First-principles data

GeSiTe3 (P21/c) by r2SCAN+rVV10 -> bulk modulus B0 17 GPa
HgGa4Sb4Te (R3m) by HSE06+D3 -> magnetization M 0.0 μB/atom
(311) Heusler Fe2TiAl surface by r²SCAN -> surface energy γ 2.2 J/m2
BaLu2O4 (barium lutetium oxide) (Pnma) by HSE06 -> calculated direct gap Eg^dir 4.69 eV, calculated SOC-corrected band gap 4.67 eV
Zr3NiO (zirconium nickel oxide) (Cmcm), (010) surface plane by r²SCAN -> r2SCAN E_ads(H2, molecular) -0.26 eV
Fe2Pt (I41/amd), (114) surface by r²SCAN -> surface energy γ 2.1 J/m2
(101) Nd3SbO7 surface (Cmcm) by G0W0 from r2SCAN, with the vacuum from r2SCAN (remark: 4f levels left out) -> depth of the G0W0 conduction band minimum below the vacuum level at the most stable surface 2.13 eV, E_vac − E_VBM (G0W0, lowest-energy surface) 7.28 eV
Gd2GeB2O8 (Pbcn) by r2SCAN+U ΔSCF, scaled to measurement -> predicted lowest Ce³⁺ 4f → 5d excitation energy 3.85 eV
double perovskite strontium aluminum tantalate by r²SCAN -> self-trapping energy EST for electrons 0.38 eV, self-trapped electron level depth 1.37 eV, self-trapping energy of a metal- or metalloid-centered electron polaron 0.38 eV
Pr3HoO6 (praseodymium holmium oxide) (Ia-3) by HSE06 (remark: 4f levels left out) -> calculated bandgap 4.7 eV
Y3AsTe2 (I4/mmm) by r2SCAN+rVV10 -> bulk modulus B0 70 GPa
Ag2CdGeTe2Se2 (C2), (201) surface by r²SCAN -> surface energy γ 0.3 J/m2
Ba3P4 (Fdd2) by r2SCAN+rVV10 -> G 21 GPa, Young's modulus E 54 GPa
Dy3BiO3 (dysprosium bismuth oxide) (C2/m) by r²SCAN -> E_form -3.1 eV per atom
Sm2Ge2O7 (C2/m) by HSE06 (remark: 4f levels left out) -> calculated bandgap 5.7 eV
Y4C7 (yttrium carbide) (P21/c), (10-2) surface plane by r²SCAN -> workfunction 3.4 eV
SrBi2Te4 (R-3m) by HSE06 -> calculated direct gap Eg^dir 1.12 eV, calculated SOC-corrected band gap 0.08 eV
wolframite-type nickel molybdate by r2SCAN+U -> mean atomic volume 11 Å3/atom
Ag16In15TaTe24Se8 (P1) by r2SCAN+rVV10 -> mean atomic volume 32 Å3/atom
(210) ordered Ba0.75Sr0.25O surface (Pm-3m) by r²SCAN -> surface energy γ 0.6 J/m2
ZrIrSi (zirconium iridium silicide) (Pnma) by r²SCAN -> E_form -1.2 eV per atom
ZrSnO4 (zirconium tin oxide) (Cmmm), interstitial Ge atom (Ge_i) by r2SCAN, against HSE06's band edges -> donor energy level below the bottom of the conduction band 0.38 eV, energy separation between the deepest defect level and the nearest band edge 0.60 eV
CrB-type ZrAl by r²SCAN -> magnetization M 0.0 μB/atom
La11V4O26 (lanthanum vanadium oxide) (P-1) by r²SCAN -> mean atomic volume 16 Å3/atom